At the RPBE level, the (100) surface of cubic NiP2 [Pa-3] (slab: large) shows a *HCOO adsorption energy ΔE from RPBE of -0.39 eV.